{"formula": "clean W(110) surface", "case": "MoF6 adsorbed on a full inhibitor layer of pyridine (bound by pyridine → C5H4N* + ½ H2; 4.7 per nm²), less one molecule per cell,, 1.48 nm² cell", "xc": "transition-state theory on rev-vdW-DF2//r2SCAN+rVV10", "remark": "not checked against measurements; it binds more strongly between the inhibitors; the adsorbed precursor is ionized, so this holds only at about one per cell; with estimated vibrations", "activation energy for molecular desorption from the Arrhenius equation at 400 °C [eV]": 1.74, "log10 of the first-order rate constant for molecular desorption in s⁻¹ at 250 °C": -1.5, "log10 of the first-order rate constant for molecular desorption in s⁻¹ at 400 °C": 2.3, "log10 of the first-order rate constant for molecular desorption in s⁻¹ at 550 °C": 4.6}